r2SCAN gives Y/Ta co-doped tetragonal ZrO2 (P42/nmc) with 6.25% Y and 6.25% Ta on the cation sites (clamped to the polar phase's (001) plane at -2% biaxial strain, in its own lowest orientation, one quasi-random Zr28Y2Ta2O64 cell) (remark: not checked against measurements) a shortest cell edge in the pseudocubic setting of 4.978 Å, a bpc (apc ≤ bpc ≤ cpc) of 5.184 Å and a longest pseudocubic lattice parameter of 5.250 Å.